Q: What does B2GP-PLYP-D3(BJ)//ωB97X-D3(BJ) give for the reaction Zr(NH2)3(g) + e⁻ → Zr(NH2)2⁺(g) + NH2⁻(g) + e⁻ (remark: not checked against measurements)?
A: The thermodynamic threshold energy at 0 K is 9.83 eV.

Q: What does CCSD(T)//ωB97X-D3(BJ) give for the gas-phase dissociative electron attachment e⁻ + AlMe2(PH3) → AlMe(PH3)⁻ + CH3 (remark: not checked against measurements)?
A: The thermodynamic threshold energy at 0 K is 2.06 eV.

Q: What does B2GP-PLYP-D3(BJ)//ωB97X-D3(BJ) give for the gas-phase dissociative electron attachment e⁻ + GaMe2I → GaMe2 + I⁻ (remark: not checked against measurements)?
A: The thermodynamic threshold energy at 0 K is 0.56 eV.

Q: What does r2SCAN-D4//ωB97X-D3(BJ) give for the gas-phase dissociative electron attachment e⁻ + HNEtMe → C2H5⁻ + NHMe (parent molecule: ethylmethylamine) (remark: not checked against measurements)?
A: The thermodynamic threshold energy at 0 K is 3.49 eV.

Task: estimate the B2GP-PLYP-D3(BJ)//ωB97X-D3(BJ) result for the gas-phase dissociative ionization e⁻ + CF3CH2I → CF3 + CH2I⁺ + 2 e⁻ (parent molecule: 1,1,1-trifluoro-2-iodoethane) (remark: this method's mean absolute error is over its lab check's limit).
Answer: thermodynamic threshold energy at 0 K 12.32 eV

Task: estimate the CCSD(T)//ωB97X-D3(BJ) result for the gas-phase ion-pair dissociation e⁻ + AlHCl2 → AlHCl⁺ + Cl⁻ + e⁻ (remark: not checked against measurements).
Answer: thermodynamic threshold energy at 0 K 8.96 eV

Q: What does B2GP-PLYP-D3(BJ)//ωB97X-D3(BJ) give for the gas-phase ion-pair dissociation e⁻ + IrO2I2 → IrO2I⁺ + I⁻ + e⁻ (remark: not checked against measurements; spin-contaminated)?
A: The thermodynamic threshold energy at 0 K is 6.91 eV.

Task: estimate the PBE0-D3(BJ)//ωB97X-D3(BJ) result for dissociative electron attachment to gas-phase FeH2(CO) yielding H⁻ and FeH(CO) (remark: not checked against measurements; a ground state's spin is unsure).
Answer: thermodynamic threshold energy at 0 K 1.10 eV

Q: What does r2SCAN-D4//ωB97X-D3(BJ) give for the gas-phase ion-pair formation e⁻ + C4H2 → CHCCC⁺ + H⁻ + e⁻ (parent molecule: butadiyne) (remark: not checked against measurements)?
A: The thermodynamic threshold energy at 0 K is 14.61 eV.

Task: estimate the PBE0-D3(BJ)//ωB97X-D3(BJ) result for the gas-phase dissociative ionization e⁻ + Ti(MeCp)Cl3 → TiCl3⁺ + MeCp + 2 e⁻ (remark: not checked against measurements).
Answer: thermodynamic threshold energy at 0 K 12.08 eV

Q: What does B2GP-PLYP-D3(BJ)//ωB97X-D3(BJ) give for the gas-phase ion-pair formation e⁻ + Al(NMe2)3 → Al(NMe2)2⁺ + NMe2⁻ + e⁻ (remark: not checked against measurements)?
A: The thermodynamic threshold energy at 0 K is 9.71 eV.

Q: What does r2SCAN-D4//ωB97X-D3(BJ) give for the gas-phase dissociative electron attachment e⁻ + SnMeEt → SnMe + C2H5⁻ (remark: not checked against measurements)?
A: The thermodynamic threshold energy at 0 K is 2.37 eV.

Task: estimate the ωB97M-V//ωB97X-D3(BJ) result for the gas-phase dissociative electron attachment e⁻ + Ti(SMe)4 → Ti(SMe)3⁻ (rearranged) + SMe (remark: not checked against measurements; far from the other functionals).
Answer: thermodynamic threshold energy at 0 K 1.21 eV

Task: estimate the B2GP-PLYP-D3(BJ)//ωB97X-D3(BJ) result for the gas-phase electron-impact dissociative ionization SnH2(NH2) + e⁻ → H⁺ + SnH(NH2) + 2e⁻ (remark: not checked against measurements).
Answer: thermodynamic threshold energy at 0 K 14.94 eV

Q: What does B2GP-PLYP-D3(BJ)//ωB97X-D3(BJ) give for the gas-phase dissociative electron attachment e⁻ + Pd(acac) → Pd⁻ + acac (acac: acetylacetonato) (remark: not checked against measurements)?
A: The thermodynamic threshold energy at 0 K is 2.18 eV.

Task: estimate the ωB97M-V//ωB97X-D3(BJ) result for the gas-phase dissociative ionization e⁻ + NbEtCl4 → NbEtCl3 + Cl⁺ + 2 e⁻ (remark: not checked against measurements).
Answer: thermodynamic threshold energy at 0 K 16.05 eV

Q: What does B2GP-PLYP-D3(BJ)//ωB97X-D3(BJ) give for the gas-phase ion-pair formation e⁻ + RhCp(CO)(SMe2) → RhCp(CO)⁻ + Me2S⁺ + e⁻ (remark: not checked against measurements)?
A: The thermodynamic threshold energy at 0 K is 8.86 eV.

Task: estimate the B2GP-PLYP-D3(BJ)//ωB97X-D3(BJ) result for the gas-phase dissociative ionization e⁻ + ZnEtF → ZnEt + F⁺ + 2 e⁻ (remark: not checked against measurements).
Answer: thermodynamic threshold energy at 0 K 22.82 eV

Q: What does PBE0-D3(BJ)//ωB97X-D3(BJ) give for the gas-phase dissociative ionization e⁻ + Ga(allyl)Me → GaMe⁺ + allyl + 2 e⁻ (remark: not checked against measurements)?
A: The thermodynamic threshold energy at 0 K is 8.54 eV.

Task: estimate the B2GP-PLYP-D3(BJ)//ωB97X-D3(BJ) result for dissociative electron attachment to gas-phase NbO(NH2)2 forming NH2⁻ and NbO(NH2) (remark: not checked against measurements).
Answer: thermodynamic threshold energy at 0 K 3.91 eV

Q: What does r2SCAN-D4//ωB97X-D3(BJ) give for electron-induced heterolytic cleavage of an isolated GeH2I molecule into I⁻ and the ion–neutral complex GeH2⁺ (remark: not checked against measurements)?
A: The thermodynamic threshold energy at 0 K is 7.99 eV.

Task: estimate the B2GP-PLYP-D3(BJ)//ωB97X-D3(BJ) result for the gas-phase dissociative ionization e⁻ + RhMeF2 → RhMeF + F⁺ + 2 e⁻ (remark: not checked against measurements).
Answer: thermodynamic threshold energy at 0 K 21.34 eV

Q: What does CCSD(T)//ωB97X-D3(BJ) give for the gas-phase ion-pair dissociation e⁻ + InHF → InF⁺ + H⁻ + e⁻ (remark: not checked against measurements)?
A: The thermodynamic threshold energy at 0 K is 9.99 eV.

Task: estimate the B2GP-PLYP-D3(BJ)//ωB97X-D3(BJ) result for dissociative electron attachment to gas-phase ZnCl(OH) yielding Cl⁻ and Zn(OH) (remark: not checked against measurements).
Answer: thermodynamic threshold energy at 0 K 0.90 eV